SnTeSe in P3m1 was studied in HSE06+D3(BJ), where its computed band gap equals 0.00 eV.

VRhCoPt in Pmmm was studied in GGA-PBEsol, where its net magnetic moment equals 0.15 μB per atom.

Ga5AlB2N8 in P3m1 (at 3 GPa) was studied in mBJ, where its computed band gap equals 3.66 eV.

Within PET-MAD-S 1.6+D3(BJ) (machine-learned potential), C2I4O2Pt2 in C2/c is found to have a volume of 28.2 Å³ per atom.